DFT results

| Compound | Space group | Case | Theory | Remark | Result |
|---|---|---|---|---|---|
| bare W(110) versus amorphous Si3N4 with 4.3 NH2 and 4.3 NH per nm² | - | initial uptake of tetrakis(dimethylamido)hafnium after the inhibitor butanoic acid (100 Pa; a layer with a one-molecule gap in each cell wherever it stays), precursor at 10 Pa | transition-state theory on optB88-vdW//r²SCAN+rVV10 (no better than guessing on published processes) | r2SCAN+rVV10 missed its lab check on sticking probabilities; first steps on ideal surfaces, not a film's selectivity; one patch of a glass that a learned potential made; the slab has a lower form; this approach missed its lab check on selectivity; uptake on Si3N4 is rough; uptake on W(110) is rough | base-10 logarithm of the uptake rate on W(110) relative to Si3N4 at 150 °C 24.1; base-10 logarithm of the uptake rate on W(110) relative to Si3N4 at 250 °C 21.3; base-10 logarithm of the uptake rate on W(110) relative to Si3N4 at 350 °C 18.2 |
| rearranged form of bare C54-TiSi2(001), after adsorbing 7.7 Cl per nm² | - | reaction HCl(g) → Cl(surface) + 1/2 H2(g), A = 1.57 nm² per surface cell | r²SCAN+rVV10 | not checked against measurements; a rebuilt layer, which a real surface needn't reach | cumulative average reaction energy up to this coverage, starting from zero -1.49 eV |
| amorphous InGaZnO4 of low density (5.24 g/cm³) | - | In atom (bonded to 4 O; to 5 O without the defect; 2.44 Å from the defect) at an O vacancy holding one H (charge +1; as H on metal; the missing O was bonded to 1 In, 2 Ga and 1 Zn; nearest metals Ga at 2.0 Å, Ga at 2.0 Å, Zn at 2.1 Å, In at 2.4 Å and Zn at 3.7 Å) | r2SCAN | such values missed their lab check, which had only other elements; a learned potential made the glass; the structure isn't a minimum in HSE06 | ¹¹⁵In quadrupole coupling C_Q (eQV_zz/h) -265 MHz; quadrupolar asymmetry 0.86 |
| a-In–Ga–Zn–O with cation ratio In:Ga:Zn = 3:1:1 | - | O atom (bonded to 3 In; 2.69 Å from the defect) at an O vacancy (charge 0; the missing O was bonded to 2 In, 1 Ga and 1 Zn; nearest metals In at 1.4 Å, Ga at 1.7 Å, Zn at 2.5 Å, In at 2.5 Å and In at 3.7 Å) | r2SCAN | not checked against measurements; a learned potential made the glass; with the core hole its sign may differ | O 1s binding energy shift in the initial-state approximation, relative to the O mean in the pristine film -0.30 eV; change in the atom's initial-state O 1s binding energy on introducing the defect 0.19 eV |
| amorphous phase of Ta2O5 | - | one H2O molecule | transition-state theory on r²SCAN+rVV10 | not checked against measurements; a learned potential made the glass; may hold only below about 10^-4 Pa; for the intact gas, which may also react with the glass; uncertain by an order of magnitude or more; a real film may be far more permeable; in some cells a lower path may be missing, or the top is approximate, as no saddle converged, or the gas reacts beyond the saddle, or one of the path's saddles is unconfirmed, so the barrier may be too low | log10 of the permeation coefficient in mol/(m·s·Pa) (low-pressure limit, 25 °C, median of 5 cells) -32.8 |
| isolated neutral Li–Ca atom pair | - | lowest state found, referenced to the free atoms | scalar-relativistic ωB97M-V | not checked against measurements | interaction energy ΔE_int at 0.7 Å 80.02 eV; interaction energy ΔE_int at 0.8 Å 54.92 eV; interaction energy ΔE_int at 0.9 Å 37.63 eV; interaction energy ΔE_int at 1 Å 25.72 eV; interaction energy ΔE_int at 1.1 Å 17.72 eV; interaction energy ΔE_int at 1.2 Å 12.46 eV |
| methylated a-SiO2 representing SiOCH, with surface densities of 2.8 nm⁻² for Si-CH3 and 1.4 nm⁻² for OH | - | (2,4-dimethylpentadienyl)(ethylcyclopentadienyl)ruthenium adsorbed on a full inhibitor layer of acetic acid (bound by AcOH + OH* → C2H3O2* + H2O; 0.7 per nm²), slab cell with a surface area of 1.45 nm² | ωB97M-V//r²SCAN+rVV10 | not checked against measurements; one patch of a glass that a learned potential made; the slab may have a lower form | molecular adsorption energy (negative if bound) -0.77 eV |
| Cl⁻ coordination to aqueous [PdCl3(H2O)]⁻ that releases H2O and forms [PdCl4]²⁻ | - | - | PBE0-D3(BJ)/SMD//B3LYP-D4 with 12 explicit outer waters | the same calculation in ωB97M-V/SMD missed its lab check; the method's mean absolute error on like measurements is 2.2 log units | log stability constant (log₁₀ K) at 25 °C -2.3 |
| V_O defect in amorphous In-Ga-Zn oxide, In/Ga/Zn = 4/2/3 | - | simulation cell of 168 atoms, sample ID 2 | HISS + transition-state theory with r²SCAN prefactors | a learned potential made the glass; not checked against measurements | Arrhenius activation energy of the defect diffusivity (q = +2, 100–400 °C) 1.42 eV; log10 of the Arrhenius prefactor of the diffusivity in cm²/s for charge +2 between 100 and 400 °C -1.2 |
| amorphous HfO2 film surface with an areal OH density of 6.7/nm² | - | reaction O-H* + Hf(NMe2)4 → O-Hf(NMe2)3* + HNMe2 (Hf(NMe2)4 = tetrakis(dimethylamido)hafnium) at a full inhibitor layer of acetylacetone (enol) (bound by Hacac + OH* → C5H7O2* + H2O; 3.3 per nm²), less one molecule per cell,, slab cell with a surface area of 1.19 nm² | rev-vdW-DF2//r²SCAN+rVV10 | not checked against measurements; a surface atom is drawn up, over an unknown barrier; an unconfirmed saddle; one patch of a glass that a learned potential made | transition-state energy relative to the separated reactants 0.81 eV; activation energy Ea referenced to the adsorbed state 1.43 eV; shift of the transition-state energy by the inhibitor, inhibited less uninhibited surface, each at its best site 2.48 eV |
| bare (0001)-oriented ruthenium surface | - | C atom (bonded to 2 H and 2 C; one of 2 alike) of intact adsorbed trimethyl(pyrrolidino)silane, adsorbate coverage of 0.99 per nm² | PBEsol ΔSCF on r²SCAN+rVV10 geometries | not checked against measurements; the hole is probably overscreened in this small cell | core-level C 1s binding-energy shift (relative to C bonded to 2 H and 2 C in gaseous SiMe3(NC4H8), after adding the adsorbate-free surface's work function) -0.04 eV |
| diamond cubic Si | Fd-3m | Pt on Si's site next to interstitial Na, net spin 0 μB at charge +1 and 1 μB at charge 0 | DD-r²SCAN | the spin is unsure; such values missed their lab check | emission linewidth at 0 K for electron capture by the +1 charge state 0.11 eV |
| gas-phase dissociation SiMe2(NHSiMe3) → SiMe2 + NHSiMe3 | - | - | ωB97M-V//ωB97X-D3(BJ) | not checked against measurements | dissociation energy at 0 K 3.59 eV |
| isolated molybdenum atom on a free-standing hexagonal BN monolayer with a quadruple vacancy, formed by removing one N atom and the three atoms bonded to it | - | - | RPBE on r²SCAN+rVV10 geometries | the same calculation in r2SCAN+rVV10 missed its lab check | binding energy at the global-minimum site with respect to the free atom, positive if bound 8.34 eV; energy at the global minimum site vs. adatom on the pristine sheet -8.47 eV |
| ferroelectric orthorhombic ZrO2 | - | interstitial P (P_i) | r2SCAN | this charge state isn't settled | closest phosphorus–oxygen distance, charge state +5 1.69 angstrom; closest phosphorus–oxygen distance, charge state +3 1.57 angstrom; closest phosphorus–oxygen distance, charge state +1 1.66 angstrom |
| Mo(110) (clean) vs. a-HfO2 (6.7 OH nm⁻²) | - | initial uptake of MoCl5 with no inhibitor, precursor partial pressure 10 Pa | transition-state theory on rev-vdW-DF2//r²SCAN+rVV10 (no better than guessing on published processes) | this method missed its lab check on sticking probabilities; first steps on ideal surfaces, not a film's selectivity; one patch of a glass that a learned potential made; this approach missed its lab check on selectivity; uptake on HfO2 may be too high; uptake on Mo(110) may be too high | base-10 logarithm of the uptake rate on Mo(110) relative to HfO2 at 250 °C 0.0; base-10 logarithm of the uptake rate on Mo(110) relative to HfO2 at 400 °C 0.0; base-10 logarithm of the uptake rate on Mo(110) relative to HfO2 at 550 °C 0.0 |
| Ge2H6 adsorbed on bare Cu(111) | - | coverage 1.14 per nm², intact | rev-vdW-DF2 | the same calculation in r2SCAN+rVV10 missed its lab check; partly dissociated, with a bond stretched by over 18%; at best metastable, as a reacted form is lower in r2SCAN+rVV10 | adsorption energy, defined as E(adsorbate/surface) − E(surface) − E(free adsorbate) -0.88 eV |
| a-In–Ga–Zn–O with cation ratio In:Ga:Zn = 5:1:3 | - | O atom (bonded to 1 In and 3 Zn; 3.74 Å from the defect) at interstitial H (charge +1; as a hydroxyl; nearest metals Zn at 2.3 Å, In at 2.6 Å, In at 2.7 Å, In at 2.8 Å and In at 2.9 Å) | LAK on r²SCAN geometries | such values missed their lab check; a learned potential made the glass; the sign means little, as η is near 1 | ¹⁷O quadrupolar coupling constant C_Q -1.94 MHz |
| 2H-WSe2 | P63/mmc | Ce on W's site | HSE06 | less sure for a partly filled d or f shell; not checked against measurements | charge-state transition level (0/-) referenced to the VBM 0.20 eV; charge-state transition level (0/-) under the CBM 1.31 eV; charge-state transition level (-/2-) referenced to the VBM 0.74 eV; charge-state transition level (-/2-) under the CBM 0.78 eV |
| gas-phase insertion Si(CH3)3(N(CH3)2) + SiCl2 → CH3N(CH3)Si(CH3)2SiCl2CH3 | - | - | transition-state theory with Eckart tunneling on r²SCAN-D4//ωB97X-D3(BJ) | the same calculation in ωB97M-V missed its lab check on rates; may be far slower at low pressure | log10 k at 100 °C (high-pressure limit, k in cm³ molecule⁻¹ s⁻¹) -26.1; log10 k at 200 °C (high-pressure limit, k in cm³ molecule⁻¹ s⁻¹) -24.1; log10 k at 300 °C (high-pressure limit, k in cm³ molecule⁻¹ s⁻¹) -22.7; log10 k at 400 °C (high-pressure limit, k in cm³ molecule⁻¹ s⁻¹) -21.7 |
| Si-terminated HfSi(210) slab with SiBr2N(CH3)2 adsorbed (bulk axes b < c < a) | - | - | rev-vdW-DF2 | a bond is so stretched that an adsorbate may be little more than its pieces; some starts fell apart, so it may be short-lived | adsorbate net charge from Bader charge analysis -0.97 e; adsorption-induced work function shift Δφ for a surface area of 1.07 nm² per adsorbate 0.02 eV; highest harmonic wavenumber of the adsorbate 3069 cm⁻¹ |
| the reaction Rh(CH2CHCH2)(CO)2* + O* → Rh(CO)2* + CH2CH(CH2)O* on Rh(211) | - | - | optB88-vdW//rev-vdW-DF2 | this method puts whole depositions too far uphill | ΔE of reaction with adsorbates at infinite separation 1.01 eV |
| elementary step *HCl + *O → *OH + *Cl on the Si-terminated (011) surface of PtSi (lattice parameters b < a < c) | - | - | rev-vdW-DF2 | this method missed its lab check; the surface itself rearranges; no saddle, as the path falls straight to the products; the top lies below the separated reactants or products | top of the proposed energy profile, referenced to the individually adsorbed reactants -0.30 eV |
| BN | F-43m | interstitial H, in its lowest form at each charge | DD-r²SCAN | not checked against measurements | lowest diagonal component of the elastic dipole tensor in its principal axes, for charge state -1 and a Fermi level at the valence band edge (positive if it swells the crystal) 10.6 eV; P2 (principal elastic dipole components ordered P1 ≤ P2 ≤ P3, positive = expansive), q = -1, EF = E_VBM 10.6 eV; maximum principal elastic dipole, charge -1, EF − E_VBM = 0 (positive for expansion) 14.5 eV |